{"compound": "NiPtZn", "space_group": "Amm2, no. 38", "method": "r²SCAN", "Js [T]": 0.11, "spin polarization at the Fermi level [%]": -3}
{"compound": "YSc5Pd4", "space_group": "P4/mmm, no. 123", "method": "r²SCAN", "nearest-neighbour Sc–Pd distance [Å]": 2.84, "shortest Y–Y bond length [Å]": 3.31}
{"compound": "Ag2BiAsS4", "space_group": "Imma, no. 74", "method": "r²SCAN", "average electron effective mass [m0]": 0.29}
{"compound": "Tl3UF7", "space_group": "Cm, no. 8", "method": "r²SCAN+U", "energy above hull (E_hull) [meV per atom]": 20, "theoretical density [g/cc]": 7.27}
{"compound": "Rb3ZnBr6", "space_group": "Cmc21", "method": "r²SCAN+rVV10", "formation enthalpy [eV/atom]": -1.47}
{"compound": "Pt6B", "space_group": "C2/c, no. 15", "method": "r²SCAN", "formation enthalpy [eV/atom]": -0.10}
{"compound": "Mo2Ga2C", "space_group": "P63/mmc", "method": "r²SCAN", "product of resistivity and electron mean free path along the least favourable axis [×10⁻¹⁶ Ω m²]": 76.2}
{"compound": "Ir2CuSn4", "space_group": "R-3m, no. 166", "method": "r²SCAN", "density of states at the Fermi energy including spin-orbit interaction [per eV per atom]": 0.38}
{"compound": "La2Pd4Ga3Al", "space_group": "P-4m2, no. 115", "method": "r²SCAN", "real relative permittivity (n² − k²) at 633 nm": -7.2, "absorptive part ε2 of the complex permittivity for 633 nm light": 14}
{"compound": "ScRhBi", "space_group": "F-43m, no. 216", "method": "r²SCAN", "remark": "metallic, and in good metals electrons carry most of the heat", "Pugh's ratio B/G": 2.91, "longitudinal elastic wave velocity (vl) [km s⁻¹]": 4.21, "transverse wave speed cT [km s⁻¹]": 2.04, "average elastic wave velocity vm [km s⁻¹]": 2.30, "Debye temperature [K]": 244, "κph,min [W m⁻¹ K⁻¹]": 0.59}
{"compound": "FeTiWO6", "space_group": "P4_2nm, no. 102", "method": "r²SCAN+U", "energy above hull (E_hull) [meV per atom]": 33, "theoretical density [g/cc]": 6.46}
{"compound": "GeNb2O6", "space_group": "C2/c, no. 15", "method": "r²SCAN", "Nb quadrupolar coupling magnitude [MHz]": 43.7, "highest nuclear quadrupole resonance frequency of niobium [MHz]": 7.26}